DFT results

compound & symmetry & functional & K$_{0}$ [GPa] & observed \\
\hline
orthorhombic CuV$_{2}$O$_{6}$ & Cmce, No. 64 & r2SCAN+rVV10 & 63 & - \\
Ca3La2Cu6 & R-3m & r2SCAN+rVV10 & 39 & - \\
Ta6Au3N2 & C2/m & r²SCAN & 219 & - \\
CsPd4As2 & Cmmm & r²SCAN & 51 & - \\
rhombohedral Sc$_{6}$ThHf$_{7}$N$_{14}$ & R-3, No. 148 & r²SCAN & 235 & - \\
tetragonal CaMoO$_{4}$ & I4$_{1}$/amd, No. 141 & r²SCAN & 80 & CaMoO4 (powellite, I41/a): bulk modulus = 81 GPa (single crystal, 298 K, adiabatic) \\
OsGe2 & Cmce & r2SCAN+rVV10 & 172 & - \\
orthorhombic NbPtAl & Cmcm, No. 63 & r²SCAN & 212 & - \\
orthorhombic Li$_{2}$CdSnTe$_{4}$ & Pmn2$_{1}$, No. 31 & r2SCAN+rVV10 & 27 & - \\
antiperovskite Sc$_{3}$InN & - & r²SCAN & 113 & - \\
rhombohedral Ba$_{4}$Cu$_{3}$O$_{6}$(SeO$_{3}$) & R3m, No. 160 & r2SCAN+U & 96 & - \\
cubic Ti$_{8}$Pt$_{8}$Si$_{7}$As & F-43m, No. 216 & GGA-PBEsol & 177 & - \\